| Compound | Space group | Case | Functional | Remark | Result |
|---|---|---|---|---|---|
| aqueous cleavage of the Si-N bond of Si(OSi(OH)3)(OH)2-NHSiH3 (a cluster model of nitride with silica on it) by F⁻ with NH4⁺ | - | 1 M pre-complexed etchant, +3 explicit H2O, associative route | r2SCAN-D4/SMD//B3LYP-D4 | this method missed its lab check; ωB97M-V's Si-N barriers are far below those from measured etch rates | Gibbs free energy barrier at 25 °C (largest rise from the reactants or any preceding minimum) 41.8 kJ/mol; log10 of the pseudo-first-order Eyring rate constant per bond in s⁻¹ at 25 °C and 1 mol/L preassociated etchant 5.5 |
| MgZnSe2 | P-4m2 | Ag on Zn's site, an ordered alloy | DD-RSH-CAM | a charge may not be stable; a lower state may be missing; a further charge may be stable; this method missed its lab check | maximum stable charge state, q_max 2 e |
| the gas-phase dissociative electron attachment e⁻ + Mo(EtCp) → Mo⁻ + EtCp | - | - | CCSD(T)//ωB97X-D3(BJ) | not checked against measurements | thermodynamic threshold (T = 0 K) 1.60 eV |
| monoclinic ZrO2 | P2_1/c, no. 14 | silicon–nitrogen defect pair (SiZr–NO), lowest-energy structure taken separately for each charge | HSE06 | not checked against measurements | relaxation volume ΔV_rel of the -1 charge state, Fermi energy at the valence band edge 2.5 Å³; relaxation volume for q = -1, E_F at the CBM 3.1 Å³; ∂E^f/∂ε_biax, (001) plane, tensile ε > 0, q = -1, E_F = VBM 67 meV/%; dE_f/dε (uniaxial stress ∥ [100], tensile ε > 0, q = -1, E_F = E_VBM) -14 meV/% |
| adsorbed Ag monomer on ML 1T-ZrS2 | - | - | transition-state theory on rev-vdW-DF2 with r2SCAN+rVV10's prefactor | the same calculation in r2SCAN+rVV10 missed its lab check on barriers | adatom hop rate per path along the easy diffusion direction at 25 °C 4.2e+09 s⁻¹; adatom hop rate per path along the easy diffusion direction at 100 °C 1.4e+10 s⁻¹; adatom hop rate per path along the easy diffusion direction at 250 °C 5.8e+10 s⁻¹ |
| polar Pca2₁ HfO2 containing Nd on 6.25% of cation sites together with compensating O-site vacancies on 1.56% of O sites | - | (111) film, +2% biaxial strain, Hf30Nd2O63 SQS cell, homogeneous polarization switching via Pbcm with O crossing the cation planes | HSE06 on r2SCAN+rVV10 geometries | not checked against measurements | energy barrier for polarization reversal 189.6 meV per formula unit |
| Si(100) p(2×2) with buckled dimers and no adsorbates | - | reaction ZrCp(NMe2)3 → Zr(C5H5)(NMe2)2* + NMe2* (dissociative adsorption), 1.18 nm² supercell | rev-vdW-DF2//r2SCAN+rVV10 | r2SCAN+rVV10 missed its lab check on barriers; crowded by its periodic images | activation energy from the adsorbed state 0.46 eV; relative energy of the TS (separated reactants = 0) -2.85 eV; reverse activation barrier E_a,r 0.78 eV |
| the aqueous oxidation of the Si-B bond of SiH2(OH)-BH3⁻ (a cluster model of boron-doped silicon) by H2O2 with NH3 | - | 3 further explicit waters, etchant at 1 mol/L, its parts already together, one-step oxidation | PBE0-D3(BJ)/SMD//B3LYP-D4 | this method missed its lab check; the change with temperature is unreliable | log10 of the pseudo-first-order Eyring rate constant per bond in s⁻¹ at 80 °C and 1 mol/L preassociated etchant -3.4 |
| Ta2AlC | P6_3/mmc, no. 194 | migration of the nitrogen interstitial | r2SCAN+rVV10 on rescaled r2SCAN geometries | not checked against measurements | 3D migration energy barrier E_m without zero-point correction 6.57 eV; activation energy for three-dimensional migration including r2SCAN zero-point energy 6.56 eV |
| interstitial O at the Σ3 (112)[1-10] symmetric tilt grain boundary in L12 Al3Sc | - | boundary loaded with 0.61 solute atoms per nm² | PBEsol + Landauer transport | the same calculation in r2SCAN missed its lab check on pure metals' clean boundaries; may not be converged | change in specific resistance relative to the clean grain boundary 0.010 fΩ m²; ASR (area-specific resistance) 1.75 fΩ m²; 1 − T̄ (T̄ = mean electron transmission probability) 49.6 %; Landauer conductance per unit cross-sectional area 0.2840 ×10¹⁵ S/m² |
| NaCl-type GaN with 4.17% Sr and 4.17% Si substitution on the cation sublattice | - | 0 GPa, Ga44Sr2Si2N48 quasirandom supercell, single configuration | HSE06 on r2SCAN+rVV10 geometries | this method missed its lab check | calculated E_gap (counting any defect levels) 1.6 eV |
| MFM capacitor at V = 0 (film: Pca21 Hf0.5Zr0.5O2 (001), both electrodes: Mo (110)) | - | 8 cation planes thick, ordered alloy, bcc Mo strained to fit the film, abrupt single-domain model, polarization counted from cubic fluorite, with Ti in place of all the outermost cations at its top interface, polarized toward the top interface | TASK on r2SCAN+rVV10 geometries | not checked against measurements | n-type Schottky barrier shift at the top interface with respect to the stoichiometric case 0.80 eV |
| SiH2Cl2(ad) → SiH2Cl(ad) + Cl(ad) on RuSi(110) (CsCl prototype, Ru/Si-terminated) with Ru precoverage 16.5 nm⁻² | - | surface cell area 0.97 nm² | RPBE//rev-vdW-DF2 | not checked against measurements; the program warned about an electronic state; an adsorbed state may be short-lived; it may split as it lands; the surface itself rearranges | reaction energy for separately adsorbed reactants and products -2.13 eV |
| (111) face of bare gold | - | ordered monolayer of the thiol C11H24OS (R-SH → RS* + ½ H2, R = 11-hydroxyundecyl) | rev-vdW-DF2 | this kind of calculation missed its lab check; without the metal adatoms that real thiolates bind; without the herringbone reconstruction | grafting density giving the lowest per-molecule energy (of 3.92, 4.58 and 5.49) 4.58 molecules/nm² |
| Re transport along the Σ11 (113)/[1-10] symmetric tilt grain boundary in face-centred cubic Ir | - | - | PBEsol | the same calculation in r2SCAN missed its lab check | Q along [1-10] (formation + migration) 3.31 eV; Q along [33-2] (formation + migration) 4.89 eV |
| antipolar orthorhombic (Pbca) ZrO2 with Y on 6.25% of the cation sites and Cl on 3.12% of the anion sites | - | stress-free, one quasi-random Zr30Y2O62Cl2 cell | LDA | not checked against measurements | total energy relative to the ferroelectric orthorhombic phase (Pca21) -16.3 meV per formula unit |